Formula  Symmetry  System  Theory  Remark  Electron affinity (EA) [eV]
rhombohedral CuCoO3(11-20) slab  R-3  7.2 Å film  HSE06 hybrid DFT  doubtful  6.02
GaAlSe3  -  sheet  rMS-RPBEl  -  3.71
rhombohedral CdAt2  R-3m  two-dimensional (2D) nanosheet, 2 layers  r2SCAN+D3(BJ)  -  3.89
Ga2SeS  R3m  sheet, 2 layers  r2SCAN+D3(BJ)  doubtful  3.56